{"compound": "monoclinic Ir2 S1 Se5 Zr1", "space_group": "Cm", "system": "at a pressure of 1.5 GPa", "method": "r2SCAN+rVV10", "longest center-to-vertex distance in the Se coordination polyhedron [angstrom]": 2.672, "volumetric strain [%]": -3.756}
{"compound": "monoclinic Ba1 Cu2 Se2 Si1 Te2", "space_group": "C2", "method": "r²SCAN", "calculated minimum direct energy gap [eV]": 1.419}
{"compound": "tetragonal Sb1 Ta1 Ti2", "space_group": "P4/mmm", "method": "r²SCAN", "compression modulus [GPa]": 146}
{"compound": "tetragonal Be1 Te2 Zn1", "space_group": "P-4m2", "system": "-0.8% [110] uniaxial strain", "method": "r²SCAN", "strain energy [meV atom⁻¹]": 0.312, "σ_uniaxial (tensile > 0) [GPa]": -0.478}
{"compound": "orthorhombic Br1 H2 I3 Na2", "space_group": "Fmm2", "method": "HSE", "calculated minimum direct energy gap [eV]": 3.990}
{"compound": "orthorhombic B1 In2 Ir2", "space_group": "Immm", "system": "at a pressure of 1.5 GPa", "method": "MACE-MPA-0 (machine-learned potential)", "V/N [A^3/atom]": 16.0}
{"compound": "4H hexagonal silver", "system": "+1.2% [11-20] uniaxial strain", "method": "GFN1-xTB (tight binding)", "remark": "without LO-TO splitting", "highest optical phonon frequency at Γ [cm-1]": 166}
{"compound": "rhombohedral Mg1 Pb3 Sn1 Te5", "space_group": "R3m", "method": "GGA-PBEsol", "calculated minimum direct energy gap [eV]": 0.466}
{"compound": "tau-manganese aluminum", "space_group": "P4/mmm", "system": "-2.4% biaxial strain parallel to (110), zero out-of-plane strain", "method": "HSE", "remark": "doubtful", "lowest zone-center optical phonon frequency (negative if imaginary) [cm-1]": 262.1}
{"compound": "cubic Cd1 Cl6 Cs2 Sr1", "space_group": "Fm-3m", "system": "(110) biaxial strain, ε = +1.6%", "method": "PET-OMAD-S (machine-learned potential)", "strain energy [meV atom⁻¹]": 2.041, "mean biaxial stress (tension positive) [GPa]": 0.630}
{"compound": "tetragonal Ge1 Si7 Ta1 W3", "space_group": "P4mm", "method": "PET-MAD-S 1.6 (machine-learned potential)", "elastic stiffness coefficient c44 [GPa]": 178.1, "VRH Poisson's ratio": 0.168, "polycrystalline longitudinal sound velocity [km/s]": 6.321, "transverse sound velocity vt of the polycrystalline aggregate [km/s]": 3.994, "ΘD (elastic) [K]": 546.2}
{"compound": "tetragonal Fe2 W1 Zr1", "space_group": "P4/mmm", "method": "GGA-PBEsol", "remark": "without LO-TO splitting", "highest optical phonon frequency at Γ [cm-1]": 218}
{"compound": "tetragonal Al4 Ga1 Rh1 Sc1", "space_group": "P4/mmm", "method": "PET-MAD-S 1.6 (machine-learned potential)", "V/N [A^3/atom]": 16.7}
{"compound": "tetragonal Co1 Pt2 Sn1", "space_group": "P4/mmm", "system": "at the lattice parameters of RhPt2Sn", "method": "PET-OMat-S (machine-learned potential)", "remark": "without LO-TO splitting", "highest optical phonon frequency at Γ [cm-1]": 170}
{"compound": "monoclinic Hf1 Sn1 Te4", "space_group": "C2/m", "method": "rVV10", "compression modulus [GPa]": 32}
{"compound": "tetragonal Ca2 Na1 O1 P1", "space_group": "P4/mmm", "method": "GGA-PBEsol", "elastic stiffness coefficient c13 [GPa]": 18.67, "elastic stiffness coefficient c33 [GPa]": 144.8, "elastic stiffness coefficient c44 [GPa]": 40.23, "VRH Poisson's ratio": 0.193, "polycrystalline longitudinal sound velocity [km/s]": 7.013, "transverse sound velocity vt of the polycrystalline aggregate [km/s]": 4.327}
{"compound": "tetragonal H1 K1 Rb2 Te1", "space_group": "P4/mmm", "method": "r2SCAN+D3(BJ)-ATM", "electron effective mass [m₀]": 0.45}
{"compound": "tetragonal Ga2 S1 Si1", "space_group": "I-42d", "system": "+2% [100] uniaxial strain", "method": "DFT-LDA", "V/N [A^3/atom]": 20.9}
{"compound": "rhombohedral Ag3 S1 Se3 Ta1", "space_group": "R3m", "method": "GGA-PBEsol", "ΘD (elastic) [K]": 161.9}
{"compound": "rhombohedral Al2 Ga3 P2 Sb3", "space_group": "R3m", "system": "(0001) biaxial strain, ε = +1%", "method": "HSE", "V/N [A^3/atom]": 25.8}
{"compound": "tetragonal ordered Hf0.5Zr1.5Cu", "space_group": "P4mm", "method": "GGA-PBEsol", "remark": "without LO-TO splitting", "highest optical phonon frequency at Γ [cm-1]": 212}
{"compound": "cubic Fr1 N2 Nb1", "space_group": "Fd-3m", "method": "PET-MAD-S 1.6 (machine-learned potential)", "formation enthalpy [eV per atom]": -0.98}
{"compound": "tetragonal Ga3 Pd1 Sr1", "space_group": "I4mm", "method": "PET-OMat-S (machine-learned potential)", "lowest zone-center optical phonon frequency (negative if imaginary) [cm-1]": 72.89}
{"compound": "Cs2SrGe2Se2S2", "space_group": "C2/m", "method": "GGA-PBEsol", "V/N [A^3/atom]": 29.8}